DFT results

* MgCdHg2Se4 (Pmm2): r2SCAN hole conductivity effective mass (directional harmonic mean) 0.191 m0, G<sub>VRH</sub> 15.00 GPa, VRH Young's modulus 40.94 GPa, Poisson's ratio (Hill) 0.364, longitudinal wave velocity of the polycrystalline aggregate 3.366 km/s
* ordered Cd<sub>0.2</sub>Mg<sub>0.8</sub>O (I4/mmm, No. 139): HSE06 calculated direct band gap 4.499 eV